When HfTi2B6 (No. 191) (on the lattice of HfZr2B6) is calculated with PBEsol, the mean density of states in a window of roughly ±0.2 eV centred on EF is 0.148 states/eV per atom.
When Si3C (No. 156) (at 5 GPa) is calculated with PBEsol, the mean density of states in a window of roughly ±0.2 eV centred on EF is 0.287 states/eV per atom, the average Fermi velocity is 6.520 10⁵ m/s, the direction-averaged ωp is 5.136 eV, the basal-plane Drude plasma energy ħω_p is 5.611 eV, the ωp ∥ c is 4.023 eV and the direction-averaged ρλ is 13.67 10⁻¹⁶ Ω m².
When WMo (R3) is calculated with vdW-DF3-opt2, the mean density of states in a window of roughly ±0.2 eV centred on EF is 0.439 states/eV per atom.
When Sc3Ni2Cd (No. 123) is calculated with HSE06, the mean density of states in a window of roughly ±0.2 eV centred on EF is 0.519 states/eV per atom, the shear modulus (VRH average) is 43.86 GPa, the Hill-averaged Young's modulus is 112.9 GPa, the second-order elastic constant C11 is 160.3 GPa, the second-order elastic constant C12 is 70.70 GPa and the second-order elastic constant C13 is 53.72 GPa.
When GaAlNAs (No. 31) is calculated with PBEsol, the mean density of states in a window of roughly ±0.2 eV centred on EF is 0.104 states/eV per atom.
When ZrNiCuAl (F-43m) is calculated with HSEsol, the mean density of states in a window of roughly ±0.2 eV centred on EF is 0.286 states/eV per atom and the average Fermi velocity is 5.131 10⁵ m/s.
When LaNiGe3 (No. 107) is calculated with optB88-vdW, the mean density of states in a window of roughly ±0.2 eV centred on EF is 0.268 states/eV per atom.
When Ta6O (No. 12) (+2.4% biaxial strain in the (001) plane) is calculated with r2SCAN+SOC, the mean density of states in a window of roughly ±0.2 eV centred on EF is 0.494 states/eV per atom, the strain energy Es is 18.47 meV/atom and the average of the two in-plane principal stresses (tension taken as positive) is 7.409 GPa.
When TiPt5P (No. 123) (+1.5% shear strain between [110] and [001]) is calculated with r²SCAN, the mean density of states in a window of roughly ±0.2 eV centred on EF is 0.571 states/eV per atom, the strain energy Es is 0.615 meV/atom and the tangential stress is 0.860 GPa.
We ran HSEsol on β-ZrSi (No. 63) and found that its mean density of states in a window of roughly ±0.2 eV centred on EF is 0.232 states/eV per atom and its average Fermi velocity is 5.762 10⁵ m/s.
When Hf4ZrRh (No. 123) is calculated with AM05, the mean density of states in a window of roughly ±0.2 eV centred on EF is 1.028 states/eV per atom.
We ran HSE06 on Si4C3Ge (P-43m) (at 16 GPa) and found that its mean density of states in a window of roughly ±0.2 eV centred on EF is 0.079 states/eV per atom.
When CrIrSe (Cmcm) is calculated with vdW-DF2, the mean density of states in a window of roughly ±0.2 eV centred on EF is 0.476 states/eV per atom.
We ran vdW-DF2 on CaPtAs (P-6m2) and found that its mean density of states in a window of roughly ±0.2 eV centred on EF is 0.520 states/eV per atom, its direction-averaged ωp is 4.467 eV, its basal-plane Drude plasma energy ħω_p is 4.952 eV, its ωp ∥ c is 3.288 eV, its direction-averaged ρλ is 15.29 10⁻¹⁶ Ω m² and its basal-plane ρλ is 13.53 10⁻¹⁶ Ω m².
We ran LAK on MgScZr (No. 107) and found that its mean density of states in a window of roughly ±0.2 eV centred on EF is 0.715 states/eV per atom and its average Fermi velocity is 2.869 10⁵ m/s.
When PtNiSi (No. 129) is calculated with HISS+SOC, the mean density of states in a window of roughly ±0.2 eV centred on EF is 0.076 states/eV per atom.
We ran LDA on Rh2In3 (No. 164) and found that its mean density of states in a window of roughly ±0.2 eV centred on EF is 0.627 states/eV per atom.
When MgScHf (No. 156) is calculated with PBEsol, the mean density of states in a window of roughly ±0.2 eV centred on EF is 0.996 states/eV per atom, the average Fermi velocity is 1.942 10⁵ m/s, the shear modulus (VRH average) is 35.91 GPa, the Hill-averaged Young's modulus is 90.65 GPa, the second-order elastic constant C11 is 122.0 GPa and the second-order elastic constant C12 is 49.08 GPa.
We ran r²SCAN on HfTi2CuAu2Al3 (No. 38) (remark: doubtful: the average over energy may be far from the value at the Fermi level itself, and can even change the other way) and found that its mean density of states in a window of roughly ±0.2 eV centred on EF is 0.544 states/eV per atom.
When Cu3AsTe2Se2 (C2) (+1% uniaxial strain along [001]) is calculated with TASK, the mean density of states in a window of roughly ±0.2 eV centred on EF is 0.251 states/eV per atom.
When MgLaPt2Al2 (No. 164) is calculated with r²SCAN, the mean density of states in a window of roughly ±0.2 eV centred on EF is 0.524 states/eV per atom.
When ScGa2 (No. 63) is calculated with LDA, the mean density of states in a window of roughly ±0.2 eV centred on EF is 0.503 states/eV per atom.
When Bi2ScInO (No. 123) is calculated with PBEsol, the mean density of states in a window of roughly ±0.2 eV centred on EF is 0.465 states/eV per atom, the second-order elastic constant C11 is 77.73 GPa, the second-order elastic constant C12 is 45.39 GPa, the second-order elastic constant C13 is 51.55 GPa, the second-order elastic constant C33 is 204.9 GPa and the second-order elastic constant C44 is 2.47 GPa.
We ran HSE06 on TaMo6 (No. 166) and found that its mean density of states in a window of roughly ±0.2 eV centred on EF is 0.349 states/eV per atom.